First-principles data

Ba₃Al₂Sb₄ (space group C2/m) | r²SCAN+rVV10 | absorption of a small sphere in water (400 to 700 nm) 8.1 μm²/μm³ | absorption of a small sphere in water (700 to 1350 nm) 1.7 μm²/μm³